| Crystal | Space group | Case | Functional | Remark | Bulk modulus B0 [GPa] | measured |
|---|---|---|---|---|---|---|
| Co-Pt-Pd compound Co2PtPd | P4/mmm | - | EAM (force field) | - | 208 | - |
| AgGe2Te3 | C2/c | - | MACE-MPA-0 (machine-learned potential) | - | 45 | - |
| SrLa3Mg4 | P4/mmm | - | r²SCAN | - | 30 | - |
| TiCoGe | P-62m | - | r²SCAN | doubtful: it relaxed to a cell whose proportions differ from the given one's by over 8% | 164 | - |
| copper titanium nitride (Cu2TiN2) | P-3m1 | - | SevenNet-0 (machine-learned potential) | - | 155 | - |
| V-Al compound V4Al3 | I4/mmm | - | PET-OMAD-S (machine-learned potential) | - | 136 | - |
| gallium aluminum arsenide (GaAl2As3) | P3m1 | - | PET-OMat-S (machine-learned potential) | - | 64 | - |
| In2Al3N4Sb | Imm2 | - | PET-OMat-S (machine-learned potential) | - | 110 | - |
| Y2S2Se | R-3m | - | r2SCAN+D3(BJ) | - | 34 | - |
| Cr2AlN | P63/mmc | - | GGA-PBEsol | - | 189 | - |
| Fe-Co compound Fe7Co | I4/mmm | - | EAM (force field) | - | 175 | - |
| Mg-Pd-Ag compound Mg4PdAg2 | R-3m | - | PET-OMat-S (machine-learned potential) | - | 57 | - |
| W-Pt compound WPt5 | P4/mmm | on the lattice of CrPt5 | r²SCAN | - | 311 | - |
| sodium cadmium arsenide (Na4CdAs2) | R-3m | - | HSE | - | 22 | - |
| BiInOS2 | P4/nmm | - | MACE-MPA-0+D3(BJ) (machine-learned potential) | - | 72 | - |
| SbBr3 | P-31m | - | r2SCAN+rVV10 | - | 13 | - |
| strontium lanthanum lead oxide (SrLa2PbO6) | R-3 | - | r²SCAN | - | 85 | - |
| Ta-Mo compound Ta5Mo | Cmmm | - | EAM (force field) | - | 202 | - |
| MnCu4ZnAlGa | P4/mmm | - | MACE-MPA-0 (machine-learned potential) | - | 112 | - |
| Li2MgZrSeS3 | Pm | - | r²SCAN | - | 54 | - |
| manganese cobalt zinc carbide (Mn2CoZnC) | P4/mmm | - | PET-OMat-S (machine-learned potential) | - | 143 | - |
| 1T-NbSe2 | - | - | GFN1-xTB (tight binding) | - | 72 | NbSe2 (P63/mmc): bulk modulus = 41 GPa |
| magnesium hafnium carbide (MgHf3C) | Pm-3m | - | PET-MAD-S 1.6 (machine-learned potential) | - | 121 | - |
| NaScSe2 | P63/mmc | - | PET-OMAD-S (machine-learned potential) | - | 46 | - |
| Ti8NiHg3 | P4/mmm | - | GGA-PBEsol | - | 126 | - |
| In5GaP6 | P3m1 | - | GFN1-xTB (tight binding) | - | 69 | - |
| GaAl3SbAs3 | P3m1 | - | PET-OMat-S (machine-learned potential) | - | 58 | - |
| Sc-Hf-Ni-Al compound ScHfNi4Al2 | P-6m2 | - | r²SCAN | - | 146 | - |
| Nb-Co-Ta compound Nb2CoTa5 | Imm2 | - | MACE-MPA-0 (machine-learned potential) | - | 205 | - |
| In4GeSb2Se | I-42m | - | PET-MAD-S 1.6 (machine-learned potential) | - | 46 | - |
| Cs-Fe-Bi compound CsFe2Bi2 | I4/mmm | - | r²SCAN | - | 37 | - |
| Rh8Ni | I4/mmm | - | GFN1-xTB (tight binding) | - | 173 | - |